Crystal	Symmetry	System	Method	Result
alpha-Ta$_{5}$Si$_{3}$	I4/mcm	Nb substituting for Ta (4-fold site), with 5% niobium	DFT (LDA)	lattice parameter along the a axis 6.465 angstrom; lattice parameter c 11.73 angstrom; mean distance between the dopant and its 4 nearest neighbours 2.531 angstrom; per-atom volume change ΔV/V$_{0}$ 0.046 %
monoclinic Mg$_{3}$Al$_{2}$Si$_{3}$N$_{8}$	Pm	-	DFT-PBEsol	CBM effective mass 0.37 m0
monoclinic Sn$_{3}$PtSe$_{4}$S$_{4}$	C2/m	-	DFT-PBEsol	mean bond length at the S site for 3-fold coordination 2.514 angstrom; mean bond length at the Se site for 3-fold coordination 2.674 angstrom
trigonal Ti$_{3}$CN$_{2}$	P-3m1	-	DFT-PBEsol	formation energy -1.63 eV/atom